Formula	Symmetry	Theory	Computed absorption onset relative to the band gap [eV]	Photon energy hν at the 10 per micron onset of direct absorption [eV]	Direct absorption coefficient at 589 nm [per μm]	Photovoltaic efficiency limit of a 0.5 μm film from direct optical transitions [%]
LiCuUS₄	Imm2, #44	r2SCAN shifted to the HSE06 gap	0.17	1.62	6.2	27.4